Calculated properties

| Crystal | Symmetry | System | Functional | Remark | E_surf [J/m²] |
|---|---|---|---|---|---|
| (11-20) ordered Mg0.25Zn0.75O surface | P3m1, #156 | thickness t = 6.5 Å | PBE | doubtful: it includes the strain energy of another functional's geometry | 1.20 |